First-principles data

At the r2SCAN+rVV10 level, C8H9IO2 (space group Cmc21) shows a VB1–VB2 splitting of 0.12 eV.
According to r²SCAN, orthorhombic Na2UTeO7 (space group Ama2, No. 40) has a VB1–VB2 splitting of 0.00 eV.
According to r²SCAN, alpha-Zn2V2O7 (space group C2/c) has a VB1–VB2 splitting of 0.22 eV.
At the r2SCAN+rVV10 level, monoclinic Cs2BaThS4 (space group P2/m, No. 10) shows a VB1–VB2 splitting of 0.07 eV.
According to r2SCAN+rVV10, rhombohedral GeSb2Te4 (space group R3m, No. 160) has a VB1–VB2 splitting of 0.57 eV.
According to r²SCAN, orthorhombic MgTiN2 (space group Pnma, No. 62) has a VB1–VB2 splitting of 0.89 eV.
According to r²SCAN, hexagonal Cs2I3O8(IO3) (space group P63, No. 173) has a VB1–VB2 splitting of 0.00 eV.
At the r2SCAN+rVV10 level, monoclinic C4H10N4Si (space group P21, No. 4) shows a VB1–VB2 splitting of 0.00 eV.
According to r2SCAN+rVV10, Rb3Tm3ThTe8 (space group R-3m) has a VB1–VB2 splitting of 0.00 eV.
At the r2SCAN+rVV10 level, tetragonal HoAgTe2 (space group P-421m, No. 113) shows a VB1–VB2 splitting of 0.14 eV.
According to r²SCAN, KBi2CuS4 (space group Cmc21) has a VB1–VB2 splitting of 0.00 eV.
At the r²SCAN level, palmierite-type Ba3Nb2O8 (space group R-3m) shows a VB1–VB2 splitting of 0.00 eV.
According to r2SCAN+rVV10, orthorhombic Cs2PoS2 (space group Cmc21, No. 36) has a VB1–VB2 splitting of 0.18 eV.
At the r²SCAN level, monoclinic Ag2MgSiSe3S (space group Cm, No. 8) shows a VB1–VB2 splitting of 0.09 eV.
At the r²SCAN level, tetragonal LiSiBO4 (space group I-4, No. 82) shows a VB1–VB2 splitting of 0.00 eV.
According to r2SCAN+rVV10, monoclinic C14H21NO (space group P21, No. 4) has a VB1–VB2 splitting of 0.00 eV.